Computed values

- GaInO4Zn (#10), Cr incorporated on the Ga sublattice, with its cations ordered, net spin 1 μB at charge +2 and 2 μB at charge +1: HISS (remark: such values missed their lab check) vertical emission energy if radiative (electron capture at charge +2) 2.32 eV, vertical photoionization energy (hole release from charge +2) 1.73 eV
- β-Ga2O3, Cu incorporated on the Ga sublattice, on the Ga site with 6 O neighbours at a mean 2.00 Å, net spin 2 μB at charge 0 and 1 μB at charge -1: DD-r²SCAN (remark: such values missed their lab check) vertical emission energy if radiative (electron capture at charge 0) 1.78 eV, vertical photoionization energy (electron release from charge -1) 3.92 eV
- monoclinic HfO2 (P21/c), Mo on Hf's site, net spin 1 μB at charge -3 and 0 μB at charge -4, in a metastable form at charge -3: HISS (remark: one charge is never the lowest (negative U); the host also self-traps holes; such values missed their lab check) vertical emission energy if radiative (hole capture at charge -4) 5.41 eV
- Si-I, interstitial Cd, net spin 1 μB at charge +1 and 0 μB at charge 0, in a metastable form at charge +1: hybrid DFT (HSE06) (remark: one charge is never the lowest (negative U); such energies were too low in their lab check) vertical emission energy if radiative (electron capture at charge +1) 0.55 eV, vertical photoionization energy (hole release from charge +1) 0.59 eV
- β-N4Si3, Sc incorporated on the Si sublattice, net spin 1 μB at charge 0 and 0 μB at charge -1: hybrid DFT (HSE06) (remark: such energies were too low in their lab check) vertical emission energy if radiative (electron capture at charge 0) 4.35 eV, vertical photoionization energy (hole release from charge 0) 1.42 eV
- 4H-SiC (P63mc), vacancy of C next to a vacancy of Si, on the quasi-cubic site of C and the quasi-cubic site of Si, net spin 1 μB at charge -1 and 0 μB at charge -2, in a metastable form at charge -2: HISS (remark: such values missed their lab check) vertical emission energy if radiative (electron capture at charge -1) 0.50 eV, vertical photoionization energy (electron release from charge -2) 1.37 eV, vertical emission energy if radiative (hole capture at charge -2) 2.31 eV, vertical photoionization energy (hole release from charge -1) 3.18 eV
- alpha-quartz SiO2 (P3221), Mg on Si's site next to Sn on Si's site, net spin 2 μB at charge +2 and 1 μB at charge +1, in a metastable form at charge +1: HISS (remark: it has rearranged away from the named sites; the same atoms are lower as another defect; such values missed their lab check) vertical emission energy if radiative (electron capture at charge +2) 6.24 eV, vertical photoionization energy (hole release from charge +2) 2.73 eV